Computed values

With HSE06, we obtain for tungsten at the hafnium position in monoclinic HfO<sub>2</sub> [P2<sub>1</sub>/c, monoclinic] (charge -1, spin 3/2, about C1 symmetry, nucleus: O with 3 Hf at 2.07 to 2.13 Å and 1 W at 2.72 Å, 2.72 Å from the atom with the most spin) a ¹⁷O Fermi contact term of -14.2 MHz, an A<sub>dip</sub>(¹⁷O) (A∥ = A<sub>iso</sub> + 2A_dip) of -1.82 MHz, a ¹⁷O C<sub>Q</sub> of 1.78 MHz, an EFG asymmetry parameter η of 0.39, a Voronoi spin population of the atom of 0.061 electrons and a spin-up minus spin-down s occupation in the atom's PAW sphere of 0.005 electrons.

Calculations on a defect pair of boron at the silicon position and a hydrogen interstitial in sinoite (Si<sub>2</sub>N<sub>2</sub>O) (charge +1, spin 1/2, about C1 symmetry, nucleus: O with 1 B at 1.43 Å and 1 Si at 1.64 Å, 2.45 Å from the atom with the most spin) with r²SCAN on HSE06 geometries (remark: in a test radical the isotropic part was over 25% off the all-electron value) yield a ¹⁷O Fermi contact term of -17.7 MHz and an A<sub>dip</sub>(¹⁷O) (A∥ = A<sub>iso</sub> + 2A_dip) of -8.38 MHz.

Calculations on a defect pair of carbon at the silicon position and a vacant oxygen site in low quartz (SiO<sub>2</sub>) (charge -1, spin 1/2, about C1 symmetry, nucleus: O with 2 Si at 1.60 to 1.62 Å, 2.81 Å from the atom with the most spin) with r²SCAN on HSE06 geometries (remark: in a test radical the isotropic part was over 25% off the all-electron value) yield a ¹⁷O Fermi contact term of -12.0 MHz and an A<sub>dip</sub>(¹⁷O) (A∥ = A<sub>iso</sub> + 2A_dip) of -3.45 MHz.

Calculations on a defect pair of nitrogen at the oxygen position and a hydrogen interstitial in sapphire (Al<sub>2</sub>O<sub>3</sub>) (charge -1, spin 1/2, about C1 symmetry, nucleus: O with 4 Al at 1.83 to 2.00 Å and 1 H at 2.02 Å, 2.02 Å from the atom with the most spin) with HSE06 (remark: this charge is never the stable one) yield a ¹⁷O Fermi contact term of -40.9 MHz, an A<sub>dip</sub>(¹⁷O) (A∥ = A<sub>iso</sub> + 2A_dip) of -10.0 MHz, a ¹⁷O C<sub>Q</sub> of 1.93 MHz, an EFG asymmetry parameter η of 0.27, a Voronoi spin population of the atom of 0.055 electrons and a spin-up minus spin-down s occupation in the atom's PAW sphere of 0.005 electrons.

Calculations on a defect pair of aluminum at the hafnium position and a vacant oxygen site in ordered Hf<sub>0.5</sub>Zr<sub>0.5</sub>O<sub>2</sub> [Pc, monoclinic] (polar orthorhombic phase, Hf and Zr in alternate (001) planes, charge +2, spin 1/2, on the O site with 2 Hf and 2 Zr at a mean 2.19 Å, about C1 symmetry, nucleus: O with 2 Hf at 2.05 to 2.25 Å and 1 Zr at 2.10 Å, 2.62 Å from the atom with the most spin) with DD-PBE0 on HSE06 geometries yield a ¹⁷O Fermi contact term of -15.1 MHz, an A<sub>dip</sub>(¹⁷O) (A∥ = A<sub>iso</sub> + 2A_dip) of -11.8 MHz, a ¹⁷O C<sub>Q</sub> of 1.66 MHz and a Voronoi spin population of the atom of 0.068 electrons.

With HSE06, we obtain for arsenic at the oxygen position in monoclinic ZrO<sub>2</sub> (charge 0, spin 1/2, on the O site with 3 Zr at a mean 2.09 Å, about C1 symmetry, nucleus: O with 3 Zr at 2.08 to 2.23 Å, 2.6 Å from the atom with the most spin) (remark: this charge is never the stable one) a ¹⁷O Fermi contact term of -17.4 MHz, an A<sub>dip</sub>(¹⁷O) (A∥ = A<sub>iso</sub> + 2A_dip) of -6.78 MHz, a ¹⁷O C<sub>Q</sub> of -1.31 MHz, an EFG asymmetry parameter η of 0.85, a Voronoi spin population of the atom of 0.044 electrons and a spin-up minus spin-down s occupation in the atom's PAW sphere of 0.002 electrons.

Calculations on a defect pair of copper at the zinc position and nitrogen at the oxygen position in wurtzite ZnO (charge +2, spin 1, about Cs symmetry, nucleus: O with 1 Cu at 1.85 Å and 3 Zn at 1.96 to 2.00 Å, 2.99 Å from the atom with the most spin, mean of 2 alike) with r²SCAN on HSE06 geometries (remark: in a test radical the isotropic part was over 25% off the all-electron value) yield a ¹⁷O Fermi contact term of -11.5 MHz and an A<sub>dip</sub>(¹⁷O) (A∥ = A<sub>iso</sub> + 2A_dip) of -6.82 MHz.

Calculations on a hydrogen interstitial in rutile (TiO<sub>2</sub>) (charge 0, spin 1/2, about C1 symmetry, nucleus: O with 3 Ti at 1.88 to 2.02 Å, 2.02 Å from the atom with the most spin) with r²SCAN on HSE06 geometries (remark: in a test radical the isotropic part was over 25% off the all-electron value) yield a ¹⁷O Fermi contact term of 5.00 MHz and an A<sub>dip</sub>(¹⁷O) (A∥ = A<sub>iso</sub> + 2A_dip) of -2.53 MHz.